{"formula": "MgBe2P2", "sg": "P-3m1", "case": "(11-20) surface plane, t_film = 9.1 Å", "xc": "r2SCAN", "ionization potential [eV]": 4.99}
{"formula": "YNbO4", "sg": "P2/c", "case": "(010) surface, 5.4 Å film", "xc": "r2SCAN", "ionization potential [eV]": 7.33}
{"formula": "Mg2TaN3", "sg": "C2/m", "case": "(010) surface, 4.6 Å film", "xc": "HSE06", "ionization potential [eV]": 4.81}
{"formula": "CdSnO3", "sg": "R3c", "case": "(11-20) surface, 8.3 Å film", "xc": "r²SCAN+D3(BJ)-ATM", "ionization potential [eV]": 6.73}
{"formula": "Sr3PbTe4", "sg": "P4/mmm", "case": "(110) surface plane, t_film = 6.6 Å", "xc": "r2SCAN", "ionization potential [eV]": 4.85}
{"formula": "LaAgF4", "sg": "P4/mmm", "case": "(101) surface, 13.2 Å film", "xc": "r2SCAN", "ionization potential [eV]": 6.26}
{"formula": "LaCuO3", "sg": "P21/c", "case": "(100) surface plane, t_film = 12.8 Å", "xc": "vdW-DF3-opt2", "ionization potential [eV]": 4.66}
{"formula": "SrBiSe2F", "case": "substitutional Si impurity at the Bi site (SiBi) in a sheet, substituted fraction x = 1/4", "xc": "r2SCAN", "remark": "doubtful", "ionization potential [eV]": 4.69}
{"formula": "TiCl2", "sg": "Fmm2", "case": "sheet, 4-layer stack", "xc": "r2SCAN", "ionization potential [eV]": 4.29}
{"formula": "ordered Mg0.5Cd0.5S", "sg": "Pna21", "case": "(010) surface plane, t_film = 12.2 Å", "xc": "HSE06", "ionization potential [eV]": 7.01}
{"formula": "Li2O", "sg": "Pnma", "case": "(001) surface, 8.7 Å film", "xc": "EV93", "ionization potential [eV]": 3.37}
{"formula": "FeAsTe", "sg": "P21/c", "case": "(010) surface plane, t_film = 9.1 Å", "xc": "r2SCAN", "ionization potential [eV]": 5.21}
{"formula": "Mg2PbS3", "case": "(11-20) film, around 8 Å in thickness, indices relative to the ordered structure's axes, outermost Pb exchanged for Sn", "xc": "r2SCAN", "ionization potential [eV]": 5.37}
{"formula": "AsP3", "sg": "Pm", "case": "sheet, 1 layer", "xc": "HSE06+D3(BJ)", "remark": "doubtful", "ionization potential [eV]": 6.32}
{"formula": "Ba2H3I", "sg": "P-3m1", "case": "(11-20) surface plane, t_film = 8.9 Å", "xc": "HSE06", "ionization potential [eV]": 4.42}
{"formula": "KLiZnO2", "sg": "C2/m", "case": "(100) surface plane, t_film = 9.3 Å", "xc": "HSE06", "ionization potential [eV]": 3.78}